DFT results

crystal, space group, theory, remark, energy relative to the composition-weighted average of HgCoS2 and CuCoS2 in their R-3m forms [meV per atom]
CuHg3Co4S8, No. 166, BEEF-vdW, doubtful: it includes the strain energy of another functional's geometry, 32.16